| Compound | Symmetry | Functional | Result |
|---|---|---|---|
| potassium silver niobium bromide KAg2NbBr8 | #2 | r2SCAN+rVV10 | K 3p orbital occupancy per atom 6.0; occupied K 3p band centre relative to the VBM -12.95 eV; Ag 4d orbital occupancy per atom 9.9; occupied Ag 4d band centre relative to the VBM -2.54 eV; Nb 4d orbital occupancy per atom 3.6; Br 4p orbital occupancy per atom 5.4 |
| Ba2Rh4Sb3As | P-4m2 | DFT (r2SCAN) | Ba 5p orbital occupancy per atom 6.0; normalized first moment of the occupied Ba 5p projected density of states about E_F -13.23 eV; Rh 4d orbital occupancy per atom 8.5; normalized first moment of the occupied Rh 4d projected density of states about E_F -2.41 eV; Sb 5s orbital occupancy per atom 1.6; normalized first moment of the occupied Sb 5s projected density of states about E_F -9.86 eV |
| Li4CrPaO6 | C2 | r2SCAN+U | Cr 3d orbital occupancy per atom 4.1; occupied Cr 3d band centre relative to the VBM -2.03 eV; Pa 6d orbital occupancy per atom 1.7; occupied Pa 6d band centre relative to the VBM -3.98 eV; Pa 5f orbital occupancy per atom 1.6; occupied Pa 5f band centre relative to the VBM -2.34 eV |
| rubidium beryllium indium fluoride RbBe2InF8 | #12 | DFT (r2SCAN) | F 2p orbital occupancy per atom 5.6; occupied F 2p band centre relative to the VBM -1.89 eV |
| Sr3Ga8 | Immm | DFT (r2SCAN) | Ga 4s orbital occupancy per atom 1.1; normalized first moment of the occupied Ga 4s projected density of states about E_F -6.45 eV; Ga 4p orbital occupancy per atom 2.4; normalized first moment of the occupied Ga 4p projected density of states about E_F -2.66 eV |
| TlInGe2Br8 | #2 | r2SCAN+rVV10 | Tl 6s orbital occupancy per atom 2.0; occupied Tl 6s band centre relative to the VBM -3.43 eV; Tl 6p orbital occupancy per atom 0.8; In 5s orbital occupancy per atom 0.9; occupied In 5s band centre relative to the VBM -6.05 eV; In 5p orbital occupancy per atom 1.5 |
| cesium silver cadmium bromide Cs3Ag2CdBr9 | #164 | r2SCAN+rVV10 | Cs 5p orbital occupancy per atom 6.0; normalized first moment of the occupied Cs 5p projected density of states about E_F -6.99 eV; Ag 4d orbital occupancy per atom 9.6; normalized first moment of the occupied Ag 4d projected density of states about E_F -3.65 eV; Cd 4d orbital occupancy per atom 10; normalized first moment of the occupied Cd 4d projected density of states about E_F -7.93 eV |
| barium yttrium tungsten oxide Ba3Y2WO9 | #71 | DFT (r2SCAN) | O 2p orbital occupancy per atom 5.1; occupied O 2p band centre relative to the VBM -2.28 eV |
| AcGeSbO6 | #163 | DFT (r2SCAN) | Ge 4p orbital occupancy per atom 0.9; occupied Ge 4p band centre relative to the VBM -3.87 eV; Sb 5s orbital occupancy per atom 0.7; occupied Sb 5s band centre relative to the VBM -7.31 eV; Sb 5p orbital occupancy per atom 1.1; occupied Sb 5p band centre relative to the VBM -3.99 eV |
| Ag-Au-Zn compound Ag2Au2Zn7 | #12 | DFT (r2SCAN) | Ag 4d orbital occupancy per atom 9.9; normalized first moment of the occupied Ag 4d projected density of states about E_F -5.60 eV; Au 5d orbital occupancy per atom 9.8; normalized first moment of the occupied Au 5d projected density of states about E_F -5.41 eV; Zn 3d orbital occupancy per atom 10; normalized first moment of the occupied Zn 3d projected density of states about E_F -7.99 eV |
| Cs3AsO4 | #62 | DFT (r2SCAN) | Cs 5p orbital occupancy per atom 5.9; occupied Cs 5p band centre relative to the VBM -6.94 eV; As 4s orbital occupancy per atom 0.5; occupied As 4s band centre relative to the VBM -7.24 eV; As 4p orbital occupancy per atom 1.2; occupied As 4p band centre relative to the VBM -3.55 eV |
| TiVO3 | R-3 | r2SCAN+U | Ti 3d orbital occupancy per atom 2.0; occupied Ti 3d band centre relative to the VBM -5.58 eV; V 3d orbital occupancy per atom 3.4; occupied V 3d band centre relative to the VBM -1.43 eV; O 2p orbital occupancy per atom 5.0; occupied O 2p band centre relative to the VBM -5.27 eV |
| C9H24Cl2N2O | #2 | r2SCAN+rVV10 | C 2p orbital occupancy per atom 3.0; occupied C 2p band centre relative to the VBM -4.31 eV; H 1s orbital occupancy per atom 0.7; occupied H 1s band centre relative to the VBM -4.95 eV; O 2p orbital occupancy per atom 4.8; occupied O 2p band centre relative to the VBM -3.12 eV |
| MnCrTi3(PO4)6 | #1 | r2SCAN+U | Mn 3d orbital occupancy per atom 5.1; occupied Mn 3d band centre relative to the VBM -2.08 eV; Cr 3d orbital occupancy per atom 3.9; occupied Cr 3d band centre relative to the VBM -3.31 eV; Ti 3d orbital occupancy per atom 1.9; occupied Ti 3d band centre relative to the VBM -4.17 eV |
| cesium lithium neptunium chloride CsLiNpCl6 | #163 | r2SCAN+U | Cs 5p orbital occupancy per atom 6.0; occupied Cs 5p band centre relative to the VBM -6.20 eV; Np 6d orbital occupancy per atom 2.1; Np 5f orbital occupancy per atom 3.8; occupied Np 5f band centre relative to the VBM -0.68 eV; Cl 3p orbital occupancy per atom 5.4 |
| Mg-Hf-Rh-Cu compound MgHfRhCu | #216 | DFT (r2SCAN) | Hf 5d orbital occupancy per atom 3.2; normalized first moment of the occupied Hf 5d projected density of states about E_F -2.63 eV; Rh 4d orbital occupancy per atom 8.5; normalized first moment of the occupied Rh 4d projected density of states about E_F -2.80 eV; Cu 3d orbital occupancy per atom 9.7; normalized first moment of the occupied Cu 3d projected density of states about E_F -3.51 eV |